Hf₃V₂N₅ (R3̄m), (0001)-plane biaxial strain: +3%, cell clamped out of plane / SevenNet-0 (machine-learned potential) / ΔE vs. the undeformed cell: 32.19 meV/atom / mean in-plane stress (negative in compression): 15.95 GPa
Mg₅In₂ (C2/m), biaxially strained by +2% in the (100) plane / PET-MAD-S 1.6 (machine-learned potential) (remark: doubtful) / ΔE vs. the undeformed cell: 4.365 meV/atom / mean in-plane stress (negative in compression): 1.494 GPa
Ru5Co3Al8 (Pmmm), +1.12% shear strain between [010] and [001] / PET-OMat-S (machine-learned potential) / ΔE vs. the undeformed cell: 0.611 meV/atom / shearing stress: 1.349 GPa
ordered AlP₀.₅As₀.₅ (R3m), (112̄0)-plane biaxial strain: -3.6%, cell clamped out of plane / GFN1-xTB (tight binding) / ΔE vs. the undeformed cell: 30.93 meV/atom / mean in-plane stress (negative in compression): -6.964 GPa
PbTiO₄ (Cmmm), biaxially strained by -1.2% in the (001) plane / PET-MAD-S 1.6 (machine-learned potential) / ΔE vs. the undeformed cell: 2.988 meV/atom / mean in-plane stress (negative in compression): -3.312 GPa
HgCdSTe (R3m), biaxially strained by +0.75% in the (101̄0) plane / LDA / ΔE vs. the undeformed cell: 0.595 meV/atom / mean in-plane stress (negative in compression): 0.464 GPa
CdHgZn2Te4 (I-4), +0.75% uniaxial strain along [110] / Stillinger-Weber (force field) / ΔE vs. the undeformed cell: 0.252 meV/atom / uniaxial stress (tension positive): 0.363 GPa
InGa₅P₅As (P3m1), uniaxially strained by -1% along [0001] / GFN1-xTB (tight binding) / ΔE vs. the undeformed cell: 0.827 meV/atom / uniaxial stress (tension positive): -1.088 GPa